Calculated properties

crystal, space group, case, functional, theoretical band-gap energy [eV]
LaAg2Al2, I4/mmm, on the lattice of LaAg2Sn2, DFT (LDA), 0.00
NBrCl, "P-1, no. 2", +2.4% (100) biaxial strain, r²SCAN+D3(BJ), 2.04